## face-centered cubic elemental rhodium
PET-OMat-S (machine-learned potential) results
bulk elastic modulus: 244 GPa
experiment: bulk modulus 276 GPa (fcc, 298 K, annealed)

## CdZnSeTe (P4/nmm)
DFT-PBEsol results
volume: 23 Å^3/atom

## tetragonal Hf3Mn2Ag (P4/mmm, tetragonal), at 15 GPa
HSEsol results
volume: 15 Å^3/atom

## trigonal MoSiGe (P3212, trigonal)
DFT-PBEsol results
theoretical band gap Eg: 0.0 eV

## monoclinic NbNi5 (C2/m, monoclinic)
DFT-PBEsol results
bulk elastic modulus: 232 GPa

## rhombohedral ordered Cd0.2Hg0.2Zn0.6S (R3m, rhombohedral)
MACE-MPA-0 (machine-learned potential) results
ΔEf: -0.6 eV/atom

## hexagonal RbAlAsH (P63mc, hexagonal)
vdW-DF3-opt1 results
theoretical smallest direct gap: 2.000 eV

## monoclinic LiCdInSe3 (Cm, monoclinic), +3% biaxial strain in the (010) plane
MACE-MPA-0 (machine-learned potential) results
energy relative to the unstrained structure: 8.900 meV per atom
average in-plane stress (σxx + σyy)/2 (tensile > 0): 1.646 GPa